| Crystal | System | Functional | Remark | Interatomic distance between bonded F and Mo atoms [Å] | Vertical distance above the highest heavy atom of the adsorbate-free surface [Å] |
|---|---|---|---|---|---|
| a-InGaZnO$_{4}$ (6.9 OH/nm²) | F atom (in F4Mo; bonded to Mo) of the adsorbed product of the step O-H* + O-MoF5* → (O)2MoF4* + HF (earlier: MoF6 binds at O-H and loses F as HF), coverage = 0.86/nm2 | r2SCAN+rVV10 | one small patch, and a learned potential made the glass; the surface is metastable, as it has a lower form; the product may have lower forms | 1.85 | -0.5 |